Computed values

Pt5Sn (Cmmm) by optB86b-vdW → density of states N(E) averaged over approximately E$_F$ ± 0.2 eV 0.894 states/eV per atom
Mn$_2$In$_3$ (P4/m) by PBEsol (remark: not the ground state) → computed band-gap energy 0.00 eV
Sr$_2$PtNiO$_6$ (R$\bar{3}$) by HSE06 → computed band-gap energy 0.71 eV
Cs$_2$WOBrCl$_4$ (I4mm) by r2SCAN → E$_f$ -1.79 eV atom⁻¹
Ga2Al3As3Sb2 (Imm2) by optB86b-vdW (remark: doubtful: it includes the strain energy of another functional's geometry) → E$_f$ -0.27 eV atom⁻¹
Rb$_2$TcBr$_2$I$_4$ (C2/m), (001) face, 12.6 Å film by HSE06 → work function Φ 5.67 eV
AgNCO (P2$_1$/m), As$_\text{N}$, 1 in 8 by HSE06+D3(BJ) (remark: doubtful: it includes the strain energy of another functional's geometry) → substitution energy E$_{sub}$ 1.63 eV
BaNbRhAs$_2$ (I$\bar{4}$m2), (100) face, 12.2 Å film by PBEsol → work function Φ 3.88 eV
Pt$_2$Ni (I4/mmm) by PBEsol → net spin moment 0.45 μB per atom
Ag$_4$Pd$_2$InSb (Immm) by MS-PBEl → E$_f$ -0.14 eV atom⁻¹
TaNbO5 (P2/m), S substituting for O (site 4 of 6), 1 in 20 by HSE12s → computed largest E$_g$ near the Fermi energy 2.600 eV, computed E$_{LUMO}$ − E$_{HOMO}$ 2.600 eV
HMnNiO$_3$ (Cmc2$_1$), V$_\text{Ni}^{0}$, 24-atom cell, from the pure elements by r²SCAN+rVV10 → defect formation energy 2.57 eV
Mn2Pd3Au6 (C2/m) by PBEsol → density of states N(E) averaged over approximately E$_F$ ± 0.4 eV 0.397 states/eV per atom, spin polarization ratio near the Fermi energy -22.98 %, largest local magnetic moment (spin contribution) 3.821 Bohr magnetons
Ti2Rh2AsP (P-4m2) by HSE06 → V/N 15.9 Å³ per atom
Hf2ZrS4Te2 (P3m1), neutral Zr vacancy, 36-atom cell by r²SCAN+D3(BJ) → mean outward NN displacement Δr around the defect -0.054 Å, largest displacement of a host atom 0.395 Å
Au2GaSn2 (Cmc21), Al substituting for Ga, 1 in 6 by PBEsol → substitution energy E$_{sub}$ -0.15 eV
HfCo$_4$Zn$_8$ (C2/m), Co$_\text{Zn}^{0}$ (12-fold site), 26-atom cell, from the pure elements by HSE06 (remark: doubtful: it includes the strain energy of another functional's geometry) → defect formation energy -0.46 eV
Ge$_3$Si (Pmm2) by HSE06 → computed largest E$_g$ near the Fermi energy 0.601 eV, computed E$_{LUMO}$ − E$_{HOMO}$ 0.601 eV
LaPtAuGa$_2$ (P4/nmm), (110) face, 6.6 Å film by OFR2 → density of states N(E) averaged over approximately E$_F$ ± 0.2 eV 0.711 states/eV per atom
Au6Ag5Cu (Immm), neutral Au vacancy (next to 6 Ag, 4 Au and 2 Cu), 36-atom cell, from the pure elements by r2SCAN → defect formation energy 0.95 eV
Ti$_3$SnC (Cmcm), Sn$_\text{C}^{0}$, 30-atom cell by r2SCAN (remark: doubtful: the average over energy may be far from the value at the Fermi level itself, and can even change the other way) → density of states N(E) averaged over approximately E$_F$ ± 0.4 eV 0.644 states/eV per atom
Hf$_2$ZrSe$_4$Te$_2$ (Cm), atomically thin sheet, 1 layer by HSE06+D3 → energy of cleavage 0.24 J/m2
Ga2GeTe (I-42d), (110) surface, 4.2 Å film by HISS → computed E$_g$^dir 1.990 eV
Ba$_2$PoMnO$_6$ (Fm$\bar{3}$m), V$_\text{Po}^{0}$, 40-atom cell by r2SCAN (remark: not the ground state) → mean outward NN displacement Δr around the defect 0.157 Å, largest displacement of a host atom 0.157 Å